First-principles data

Compound; Case; Method; Remark; W 4f7/2 BE (vs. E_F, one-point calibration to experiment) [eV]; ΔE_B(W 4f7/2) relative to the substrate line [eV]; Initial-state W 4f7/2 chemical shift referenced to the substrate signal [eV]; ΔBE_final(W 4f7/2) vs. substrate peak [eV]
pristine tungsten (110) substrate; "surface W atom (bonded to 10 W, and to N of the adsorbate; 0.1 Å above the adsorbate-free surface's top heavy atom) beside intact adsorbed pyrrole, coverage = 0.88/nm2"; r²SCAN ΔSCF on r²SCAN+rVV10 geometries; its lab check passed, but had no case like this; 31.44; 0.05; 0.23; -0.18